DFT results

Ca7TiIr16O48 (space group C2/m) was studied in r2SCAN, where its formation enthalpy equals -1.4 eV atom⁻¹.
Within HSEsol, trigonal Zn18Mg17PbSe18S18 (space group P3m1) is found to have a formation enthalpy of -1.2 eV atom⁻¹.